Simulation summary

compound, symmetry, case, theory, remark, result
CdAs2, I4122, -2.25% uniaxial strain along [110], PBEsol, -, elastic strain energy 2.438 meV atom⁻¹; axial stress under uniaxial loading (tensile positive) -1.413 GPa
C2 Ge1 Si9, No. 25, +1.6% [100] uniaxial strain, PET-MAD-S 1.6 (machine-learned potential), -, elastic strain energy 1.753 meV atom⁻¹; axial stress under uniaxial loading (tensile positive) 2.369 GPa
bcc Na, -, biaxially strained by -2.25% in the (111) plane, HISS, "doubtful: the k-mesh, or the interpolation on it, may be too coarse", elastic strain energy 2.374 meV atom⁻¹
F6 Li1 V1, No. 12, -1.2% [001] uniaxial strain, r2SCAN+D3(BJ), -, elastic strain energy 0.182 meV atom⁻¹; axial stress under uniaxial loading (tensile positive) -0.434 GPa
Ag1 F2 Na1, No. 11, -1% [100] uniaxial strain, r²SCAN, -, elastic strain energy 0.275 meV atom⁻¹; axial stress under uniaxial loading (tensile positive) -0.669 GPa
Mo1 N2, No. 187, biaxially strained by -2% in the (0001) plane, r²SCAN, -, elastic strain energy 16.95 meV atom⁻¹; half-trace of the in-plane stress tensor (compression negative) -14.32 GPa
CdSn2Se2Te, P3m1, -3% biaxial strain in the (0001) plane, PET-MAD-S 1.6 (machine-learned potential), -, elastic strain energy 11.76 meV atom⁻¹; half-trace of the in-plane stress tensor (compression negative) -2.293 GPa
Cd4 S4 Se1 Zn1, No. 160, biaxially strained by +2.4% in the (0001) plane, Stillinger-Weber (force field), -, elastic strain energy 11.82 meV atom⁻¹; half-trace of the in-plane stress tensor (compression negative) 3.138 GPa
Cd1 In2 O6 Sn1, No. 146, +3% [1-100] uniaxial strain, r2SCAN+D3(BJ), -, elastic strain energy 6.259 meV atom⁻¹; axial stress under uniaxial loading (tensile positive) 5.247 GPa
Br1 Te1 Y1, No. 59, biaxially strained by +1% in the (001) plane, LDA, -, elastic strain energy 1.968 meV atom⁻¹; half-trace of the in-plane stress tensor (compression negative) 0.954 GPa
B1 Ga3 P4, No. 160, +2% axial strain along [0001] at fixed cross-section, PBEsol, -, elastic strain energy 4.789 meV atom⁻¹; axial stress under uniaxial loading (tensile positive) 4.218 GPa
As1 In6 P4 Sb1, No. 8, biaxially strained by -3% in the (010) plane, r²SCAN, -, elastic strain energy 19.00 meV atom⁻¹; half-trace of the in-plane stress tensor (compression negative) -3.724 GPa
Br3 Ca3 P1, No. 221, -1% [001] uniaxial strain, WC, -, elastic strain energy 0.833 meV atom⁻¹; axial stress under uniaxial loading (tensile positive) -0.976 GPa
Mg1 Te2 Zn1, No. 122, biaxially strained by -0.5% in the (110) plane, r²SCAN, -, elastic strain energy 0.358 meV atom⁻¹; half-trace of the in-plane stress tensor (compression negative) -0.371 GPa
C1 N4 Si2, No. 41, -2.4% [100] uniaxial strain, GFN1-xTB (tight binding), -, elastic strain energy 3.116 meV atom⁻¹; axial stress under uniaxial loading (tensile positive) -2.866 GPa
Ca4 Cl1 I1 N2, No. 166, biaxially strained by -1.2% in the (11-20) plane, PBEsol, -, elastic strain energy 2.371 meV atom⁻¹; half-trace of the in-plane stress tensor (compression negative) -1.596 GPa